We ran HSE06+D3(BJ) on monoclinic In2Se2S3 (space group C2/m) and found that its computed band gap is 1.40 eV.

When the (11-20) surface of Li4ZnN2 (space group R-3m) (9.0 Å film) is calculated with mBEEF, the computed band gap is 1.68 eV.

When tetragonal Al5P2Sb3 (space group I-4m2) is calculated with GGA-PBEsol, the computed band gap is 0.62 eV.

When rhombohedral AuMn2N (space group R-3m) is calculated with PBEsol+DMFT, the computed band gap is 0.00 eV.